DFT results

MACE-MPA-0 (machine-learned potential) run on Au2BiInO4 (space group P-3m1) finished: K0 = 92 GPa
GW (G₀W₀@PBE) run on wurtzite MgTe, +0.8% biaxial strain in the (11-20) plane finished: computed bandgap energy = 3.47 eV [experimental value: unstrained MgTe (β, wurtzite, P63mc): band gap = 3.49 eV (direct)]
DFT (PBEsol) run on Nb2Si4TaTi (space group Pmm2, orthorhombic), +1% uniaxial strain along [100] finished: D(E) averaged from about 0.2 eV below to about 0.2 eV above EF = 0.465 states/eV per atom, elastic strain energy = 0.253 meV atom⁻¹, uniaxial stress (tension positive) = 0.458 GPa
PET-OMAD-S+D3(BJ) (machine-learned potential) run on AlAsGa3P3 (space group R3m, rhombohedral), +3% biaxial strain in the (0001) plane finished: mean atomic volume = 21.1 Å3/atom
DFT (PBE) run on SnSiO4 (space group F222) finished: a-axis length = 5.180 Å, lattice parameter b = 10.17 Å, cell parameter along the c axis = 16.21 Å, theoretical density = 3.280 g cm⁻³, ⟨dNN⟩ = 1.736 Å
DFT (PBEsol) run on Ge2HfO8Zr (space group I-4, tetragonal), +0.8% biaxial strain in the (001) plane finished: computed lowest direct bandgap = 3.774 eV
hybrid DFT (HSE06) run on TiSn3O8 (space group C222) finished: computed bandgap energy = 4.03 eV
DFT-LDA run on FeB-type SiTi, at 2.5 GPa finished: D(E) averaged from about 0.2 eV below to about 0.2 eV above EF = 0.285 states/eV per atom
DFT (PBEsol) run on In2SSe, 2D form finished: a-axis length = 3.908 Å, ⟨dNN⟩ = 2.575 Å, thickness excluding van der Waals radii = 5.246 Å, min. In–1NN distance = 2.532 Å, longest In bond length in the first coordination shell = 2.768 Å
DFT (PBEsol) run on Cs2ClBr (space group P4/mmm) finished: computed bandgap energy = 4.25 eV
DFT (r2SCAN) run on CCa2LaP (space group P4mm, tetragonal) finished: mean atomic volume = 25.6 Å3/atom
DFT (PBE) run on CSnO4 (space group P21) finished: conduction-band effective mass = 0.49 m0